Simulation summary

Crystal & Space group & System & Method & Mean atomic volume [Å³ per atom] \\
\hline
Sn$_{2}$GeSeTe$_{2}$ & P-3m1, trigonal & (0001) in-plane biaxial strain of -1.6% & BLYP & 31.4 \\
DyAl2 & Fd-3m & - & DFT (PBEsol) & 19.7 \\